Computed values

According to transition-state theory on rev-vdW-DF2//r²SCAN+rVV10, the reaction N-H* + N-Ti(NMe2)3* → (N)2Ti(NMe2)2* + HNMe2 (later ligand exchange; following N-H* + Ti(NMe2)4 → N-Ti(NMe2)3* + HNMe2; the grafted Ti is bonded to one NH of the surface) on β-Si3N4(0001) with 6.0 NH2 and 6.0 NH per nm² (1.50 nm² cell) (remark: r2SCAN+rVV10 missed its lab check on barriers; may be largely strain) has a log10 of the rate constant of crossing the barrier in s⁻¹ (100 °C) of -0.8, a log10 of the rate constant of crossing the barrier in s⁻¹ (200 °C) of 2.1, a log10 of the rate constant of crossing the barrier in s⁻¹ (300 °C) of 3.9 and a log10 of the rate constant of crossing the barrier in s⁻¹ (400 °C) of 5.3.
According to transition-state theory on r²SCAN+rVV10, the reaction Si-H* + Zr(NMe2)4 → Si-Zr(NMe2)3* + HNMe2 (ligand exchange on a hydrogen-ended surface) on Si(111):H (one H per top-layer Si) (1.15 nm² cell) (remark: not checked against measurements; a lower path may exist) has a log10 of the rate constant of crossing the barrier in s⁻¹ (from the adsorbed state, 100 °C) of 5.9, a log10 of the rate constant of crossing the barrier in s⁻¹ (from the adsorbed state, 200 °C) of 7.4, a log10 of the rate constant of crossing the barrier in s⁻¹ (from the adsorbed state, 300 °C) of 8.4 and a log10 of the rate constant of crossing the barrier in s⁻¹ (from the adsorbed state, 400 °C) of 9.1.
At the transition-state theory on HSE06-D3(BJ)//r²SCAN+rVV10 with a ωB97M-V cluster correction level, the etch step (*O)3Si(OH) + HF(g) + H2O(g) → (*O)3SiF + H2O(g) + H2O(g) (HF replacing OH, with H2O as the proton's relay) on α-quartz SiO2(10-10) with 7.6 vicinal silanols per nm² (1.31 nm² cell) (remark: r2SCAN+rVV10 missed its lab check on barriers; the products lie above the transition state; the saddle may be that of another motion; this method's largest rise lies between other states) shows a log10 of the rate constant of crossing the barrier in s⁻¹ (from the adsorbed state, 25 °C) of -7.0, a log10 of the rate constant of crossing the barrier in s⁻¹ (from the adsorbed state, 250 °C) of 1.7 and a log10 of the rate constant of crossing the barrier in s⁻¹ (from the adsorbed state, 600 °C) of 6.4.
At the transition-state theory on HSE06-D3(BJ)//r²SCAN+rVV10 level, the reaction WF6 → WF5* + F* (dissociative adsorption) on InP(110) surface without adsorbates (1.47 nm² cell) (remark: r2SCAN+rVV10 missed its lab check on barriers) shows a log10 of the rate constant of crossing the barrier in s⁻¹ (from the adsorbed state, 300 °C) of 6.1 and a log10 of the rate constant of crossing the barrier in s⁻¹ (from the adsorbed state, 400 °C) of 7.1.
At the transition-state theory on HSE06-D3(BJ)//r²SCAN+rVV10 level, the reaction F* + H* → HF(g) (recombinative desorption) at an adatom and the nearest rest atom (Si-F and Ge-H) on otherwise clean Si(111)-2×2 with adatoms (1.54 nm² cell) (remark: r2SCAN+rVV10 missed its lab check on barriers) shows a log10 of the rate constant of crossing the barrier in s⁻¹ (400 °C) of -5.5, a log10 of the rate constant of crossing the barrier in s⁻¹ (600 °C) of -1.2, a log10 of the rate constant of crossing the barrier in s⁻¹ (800 °C) of 1.6 and a log10 of the rate constant of crossing the barrier in s⁻¹ (1000 °C) of 3.5.
According to transition-state theory on r²SCAN+rVV10, the reaction O-H* + (O)2GaMe* → (O)3Ga* + CH4 (later ligand exchange; following O-H* + GaMe3 → O-GaMe2* + CH4 and then O-H* + O-GaMe2* → (O)2GaMe* + CH4; the grafted Ga is bonded to three O of the surface) on hydroxylated monoclinic HfO2(001), with 7.6 bridging OH per nm² (1.06 nm² cell) (remark: this method missed its lab check on barriers; a higher saddle may lie on the way; may be largely strain) has a log10 of the rate constant of crossing the barrier in s⁻¹ (100 °C) of -17.6, a log10 of the rate constant of crossing the barrier in s⁻¹ (200 °C) of -11.2, a log10 of the rate constant of crossing the barrier in s⁻¹ (300 °C) of -7.0 and a log10 of the rate constant of crossing the barrier in s⁻¹ (400 °C) of -4.0.
According to transition-state theory on r²SCAN+rVV10, the ligand transfer O* + Hacnac → O-H* + acnac* (acnac = 4-iminopent-2-en-2-olate), which hands acnac to a top Ti atom (originally bonded to 5 O) on bare r-TiO₂(110) (r = rutile) (1.15 nm² cell) (remark: not checked against measurements; sensitive to the slab's thickness) has a log10 of the rate constant of crossing the barrier in s⁻¹ (from the adsorbed state, 150 °C) of 6.8, a log10 of the rate constant of crossing the barrier in s⁻¹ (from the adsorbed state, 250 °C) of 7.9 and a log10 of the rate constant of crossing the barrier in s⁻¹ (from the adsorbed state, 350 °C) of 8.7.
According to transition-state theory on rev-vdW-DF2//r²SCAN+rVV10, the reaction TiCl4 → TiCl3* + Cl* (dissociative adsorption) on InAs(110) surface without adsorbates (1.57 nm² cell) (remark: r2SCAN+rVV10 missed its lab check on barriers) has a log10 of the rate constant of crossing the barrier in s⁻¹ (from the adsorbed state, 100 °C) of 9.3, a log10 of the rate constant of crossing the barrier in s⁻¹ (from the adsorbed state, 200 °C) of 10.0, a log10 of the rate constant of crossing the barrier in s⁻¹ (from the adsorbed state, 300 °C) of 10.5 and a log10 of the rate constant of crossing the barrier in s⁻¹ (from the adsorbed state, 400 °C) of 10.8.